According to r²SCAN+rVV10, Li on Ge's site in cristobalite-like GeSe2 in I-42d (remark: this charge state isn't settled) has a local magnetic moment on the Li atom in charge state +2, within its PAW sphere of 0.00 Bohr magnetons and a local magnetic moment on the Li atom in charge state 0, within its PAW sphere of 0.00 Bohr magnetons.